{"compound": "tetragonal Rb3MnH5", "space_group": "I4/mcm, #140", "method": "r2SCAN + SOC", "Mn orbital moment for magnetization along the c axis [μ_B]": 0.002, "orbital contribution to the Mn magnetic moment with spins oriented along the a axis [μ_B]": 0.002}
{"compound": "trigonal silver chromium diselenide (AgCrSe2)", "space_group": "P-3m1, #164", "method": "r2SCAN + SOC", "Cr orbital moment for magnetization along the c axis [μ_B]": -0.001, "Se orbital moment for magnetization along the c axis [μ_B]": 0.005, "orbital contribution to the Cr magnetic moment with spins oriented along the a axis [μ_B]": -0.005, "orbital contribution to the Se magnetic moment with spins oriented along the a axis [μ_B]": 0.004}
{"compound": "tetragonal Mn2TaGe", "space_group": "I4/mmm, #139", "method": "r2SCAN + SOC", "Mn orbital moment for magnetization along the c axis [μ_B]": 0.004, "orbital contribution to the Mn magnetic moment with spins oriented along the a axis [μ_B]": 0.020}
{"compound": "orthorhombic NaBeVSe3", "space_group": "Cmcm, #63", "method": "r2SCAN + SOC", "orbital contribution to the V magnetic moment with spins oriented along the a axis [μ_B]": -0.033, "μ_orb of V (spins ∥ b) [μ_B]": -0.020}
{"compound": "VRuP2", "space_group": "Pmc21", "method": "r2SCAN + SOC", "orbital contribution to the Ru magnetic moment with spins oriented along the a axis [μ_B]": 0.006, "V orbital moment for magnetization along the c axis [μ_B]": 0.003, "Ru orbital moment for magnetization along the c axis [μ_B]": 0.011}
{"compound": "rhombohedral Rb3Sc3CrSe8", "space_group": "R-3m, #166", "method": "r2SCAN + SOC", "Cr orbital moment for magnetization along the c axis [μ_B]": -0.014, "orbital contribution to the Cr magnetic moment with spins oriented along the a axis [μ_B]": 0.003}
{"compound": "Zr2Fe2Zn", "space_group": "Immm", "method": "r2SCAN + SOC", "orbital contribution to the Zr magnetic moment with spins oriented along the a axis [μ_B]": 0.007, "orbital contribution to the Fe magnetic moment with spins oriented along the a axis [μ_B]": 0.044, "Fe orbital moment for magnetization along the c axis [μ_B]": 0.046}
{"compound": "orthorhombic YCoSi", "space_group": "Pnma, #62", "method": "r2SCAN + SOC", "orbital contribution to the Si magnetic moment with spins oriented along the a axis [μ_B]": 0.000, "Co orbital moment for magnetization along the c axis [μ_B]": 0.056, "Si orbital moment for magnetization along the c axis [μ_B]": 0.002}
{"compound": "tetragonal Zr2CrPt", "space_group": "P4/mmm, #123", "method": "r2SCAN + SOC", "orbital contribution to the Zr magnetic moment with spins oriented along the a axis [μ_B]": -0.008, "orbital contribution to the Cr magnetic moment with spins oriented along the a axis [μ_B]": -0.005, "orbital contribution to the Pt magnetic moment with spins oriented along the a axis [μ_B]": 0.000}
{"compound": "rhombohedral Cu2Cr3TiSe8", "space_group": "R-3m, #166", "method": "r2SCAN + SOC", "Cr orbital moment for magnetization along the c axis [μ_B]": -0.001, "orbital contribution to the Cr magnetic moment with spins oriented along the a axis [μ_B]": -0.004}
{"compound": "tetragonal Ti2MnFeIr2Ga2", "space_group": "P-4m2, #115", "method": "r2SCAN + SOC", "Mn orbital moment for magnetization along the c axis [μ_B]": 0.049, "Fe orbital moment for magnetization along the c axis [μ_B]": 0.049, "orbital contribution to the Ti magnetic moment with spins oriented along the a axis [μ_B]": 0.010, "orbital contribution to the Mn magnetic moment with spins oriented along the a axis [μ_B]": 0.033, "orbital contribution to the Fe magnetic moment with spins oriented along the a axis [μ_B]": 0.061}
{"compound": "Zr3Fe2Zn3", "space_group": "P-62m", "method": "r2SCAN + SOC", "Zr orbital moment for magnetization along the c axis [μ_B]": -0.014, "Fe orbital moment for magnetization along the c axis [μ_B]": 0.038, "orbital contribution to the Zr magnetic moment with spins oriented along the a axis [μ_B]": -0.011}
{"compound": "Hf2Fe3Sn", "space_group": "P63/mmc", "method": "r2SCAN + SOC", "Hf orbital moment for magnetization along the c axis [μ_B]": -0.040, "orbital contribution to the Hf magnetic moment with spins oriented along the a axis [μ_B]": -0.039}
{"compound": "tetragonal BiAlCrO6", "space_group": "P4_2nm, #102", "method": "r2SCAN + SOC", "orbital contribution to the Cr magnetic moment with spins oriented along the a axis [μ_B]": -0.030}
{"compound": "K3Na3MnCl8", "space_group": "R-3m", "method": "r2SCAN + SOC", "Mn orbital moment for magnetization along the c axis [μ_B]": 0.005, "orbital contribution to the Mn magnetic moment with spins oriented along the a axis [μ_B]": 0.004}
{"compound": "Ru2MnGe", "space_group": "P4/mmm", "method": "r2SCAN + SOC", "Ru orbital moment for magnetization along the c axis [μ_B]": 0.027, "Mn orbital moment for magnetization along the c axis [μ_B]": 0.030, "orbital contribution to the Ru magnetic moment with spins oriented along the a axis [μ_B]": 0.017, "orbital contribution to the Mn magnetic moment with spins oriented along the a axis [μ_B]": 0.024}
{"compound": "orthorhombic YCo6Zn6", "space_group": "Immm, #71", "method": "r2SCAN + SOC", "Y orbital moment for magnetization along the c axis [μ_B]": -0.007, "orbital contribution to the Y magnetic moment with spins oriented along the a axis [μ_B]": -0.009}
{"compound": "hexagonal Sc2Fe6Ge3", "space_group": "P-62m, #189", "method": "r2SCAN + SOC", "Sc orbital moment for magnetization along the c axis [μ_B]": -0.004}
{"compound": "Na2Cr2TiS6", "space_group": "C2/m", "method": "r2SCAN + SOC", "μ_orb of Cr (spins ∥ [1 0 0.27]) [μ_B]": -0.016, "μ_orb of Cr (spins ∥ [−0.03 0 1]) [μ_B]": -0.015}
{"compound": "tetragonal Fe4Co", "space_group": "I4/m, #87", "method": "r2SCAN + SOC", "Fe orbital moment for magnetization along the c axis [μ_B]": 0.050, "orbital contribution to the Fe magnetic moment with spins oriented along the a axis [μ_B]": 0.050}
{"compound": "orthorhombic Zr6Co5Cu", "space_group": "Immm, #71", "method": "r2SCAN + SOC", "μ_orb of Cu (spins ∥ b) [μ_B]": 0.007}
{"compound": "FeNiRh2", "space_group": "I4/mmm", "method": "r2SCAN + SOC", "orbital moment μ_L of Fe with magnetisation parallel to [110] [μ_B]": 0.056, "Fe orbital moment for magnetization along the c axis [μ_B]": 0.044}
{"compound": "TiVCo", "space_group": "Cmcm", "method": "r2SCAN + SOC", "μ_orb of Ti (spins ∥ b) [μ_B]": -0.013, "orbital contribution to the Ti magnetic moment with spins oriented along the a axis [μ_B]": -0.010}
{"compound": "tetragonal ScFe2Si2", "space_group": "I4/mmm, #139", "method": "r2SCAN + SOC", "Sc orbital moment for magnetization along the c axis [μ_B]": 0.006, "Fe orbital moment for magnetization along the c axis [μ_B]": 0.059, "orbital contribution to the Sc magnetic moment with spins oriented along the a axis [μ_B]": 0.013, "orbital contribution to the Fe magnetic moment with spins oriented along the a axis [μ_B]": 0.056}